Computed values

When CsCd$_{2}$BO$_{3}$Cl$_{2}$ [R32] is calculated with PBEsol0, the calculated band gap is 4.91 eV.